[TASK] Au_Si near the interface of HfO₂/SiO₂ on Si₀.₇₅Ge₀.₂₅(001) strained to Si, 3.0 Å into Si₀.₇₅Ge₀.₂₅ from interface 1 (top (001) face of Si₀.₇₅Ge₀.₂₅, in contact with SiO₂) (remark: one site in one model; shallow levels aren't counted): stable charge with the Fermi level at the VBM of Si0.75Ge0.25 = 0.00 e, stable charge with the Fermi level at the CBM of Si0.75Ge0.25 = -1 e
[TASK] Ni on Si's site near the interface of pseudomorphic Si0.75Ge0.25 on Si(001), d = 2.1 Å from interface 1 into Si₀.₇₅Ge₀.₂₅, NN: 4 Si (remark: one site in one model; shallow levels aren't counted): stable charge with the Fermi level at the VBM of Si0.75Ge0.25 = 0.00 e, stable charge with the Fermi level at the CBM of Si0.75Ge0.25 = -2 e
[HISS] SiO₂ on strained Si₀.₇₅Ge₀.₂₅(001), lattice-matched in-plane to Si, Si dangling bond (backed by two Si and one Ge, a centre of the Pb family) with added O near the interface, 0.9 angstroms inside the Si₀.₇₅Ge₀.₂₅ from interface 1 (remark: one site in one model; shallow levels aren't counted; a lower structure may be missing; the passivant also bonds to other atoms; includes a wider rearrangement of the stack; its rebonding leaves an atom further out short of a bond): stable charge with the Fermi level at the VBM of Si0.75Ge0.25 = 1 e, stable charge with the Fermi level at the CBM of Si0.75Ge0.25 = 0.00 e